DFT-r2SCAN predicts that W self-diffusion in bulk bcc W (remark: this method missed its lab check) has a W vacancy formation energy of 3.56 eV and a tungsten self-interstitial formation energy of 11.02 eV.